Simulation summary

[r2SCAN] CoSi2 in Fm-3m, Zn on Co's site: net Bader charge of zinc = -0.50 e, Zn magnetic moment = 0 Bohr magnetons, Ω_rel = 6.9 Å^3, d_min(Zn-Si) = 2.44 Å